First-principles data

Compound  Symmetry  Theory  Result
CrCsP2Se5S2  C2  HSE06  calculated band gap 2.58 eV
ThCaCs2S4  P2/m  r²SCAN+rVV10  mean atoms-in-molecules (AIM) charge on Cs 0.79 e; mean atoms-in-molecules (AIM) charge on Ca 1.53 e; mean atoms-in-molecules (AIM) charge on Th 2.37 e; mean atoms-in-molecules (AIM) charge on S -1.37 e
PaHg2Tl2I6  C2/m  r²SCAN+rVV10  Vzz at the Tl nucleus 8.25 ×10²¹ V/m²; electric field gradient asymmetry η at the thallium nucleus 0.65
La3PtGa3  Imm2  r2SCAN  total spin moment (SOC included) 0.49 μB per formula unit
C12H10Ho2O16  P-1  r²SCAN+rVV10  second-order elastic constant C24 33.1 GPa; second-order elastic constant C25 -1.2 GPa; second-order elastic constant C26 21.3 GPa; second-order elastic constant C34 -7.5 GPa; second-order elastic constant C35 -17.3 GPa; second-order elastic constant C36 7.6 GPa
C14H8N6O4Pb  P21212  r²SCAN+rVV10  me* along c 2.3 m0; electron effective mass along the a axis 16 m0; b-axis electron effective mass 18 m0
Ga2Rh2MgSr  P-3m1  r2SCAN  lightness (L*) 81; CIELAB red-green coordinate a* -1; CIELAB yellow-blue coordinate b* 10; C* (CIELAB color) 10
H2SO4  P21/c  r²SCAN+SOC  spin splitting of the valence band 0.00 meV; valence-band spin-splitting strength αv 0.00 eV Å; conduction-band spin splitting 0.00 meV; conduction-band spin-splitting coefficient α 0.00 eV Å
Sn3PO4F3  R3  r2SCAN  me* 1.30 m0
PdZrAs  Pmmn  r2SCAN  E_form -0.99 eV per atom
Bi4ScY2Ca  P2/m  r²SCAN+rVV10  unscreened Drude plasma energy 2.92 eV; smallest eigenvalue of the unscreened plasma frequency tensor 2.69 eV; lowest volume plasmon energy Ep 13.69 eV; opaque-surface solar absorptance α_sol 58 %; visible light transmission (VLT) through a 10 nm film 41 %; hyperbolic window width 0.00 eV
CaNi4O8  R-3m  r²SCAN+U  in-plane (ab) electron effective mass 1.8 m0; me* along c 5.7 m0
Bi2Na2K3Rb  P3m1  r²SCAN+rVV10  in-plane (ab) electron effective mass 0.10 m0; me* along c 0.14 m0
RhPt3Si4  Pm  r2SCAN  unscreened Drude plasma energy 4.38 eV; smallest eigenvalue of the unscreened plasma frequency tensor 3.87 eV; lowest volume plasmon energy Ep 20.31 eV; opaque-surface solar absorptance α_sol 54 %; visible light transmission (VLT) through a 10 nm film 30 %; hyperbolic window width 0.03 eV
MoF5  Pbcm  r²SCAN+U+rVV10 shifted to the HSE06 gap  long-wavelength limit of the optical refractive index n∞ 1.66; optical dielectric constant 2.74; real refractive index (589 nm) 1.69; double refraction at long wavelengths 0.052; birefringence at 589 nm 0.052; E_onset (direct absorption, α = 1/μm) 2.92 eV
InMn2Ag2S6  C2/m  r2SCAN  net magnetization 0.38 T; Fermi-level spin polarization 100 %